DFT results

* InSiTe2S (C2), at 2 GPa: r2SCAN+D3(BJ) longest distance from Te to its first shell of neighbours 2.501 Å, change in volume -6.346 %
* MgZn3S2Te2 (C2), -0.8% uniaxial strain along [100]: HSE06 longest distance from Te to its first shell of neighbours 2.762 Å, mean transverse strain 0.267 %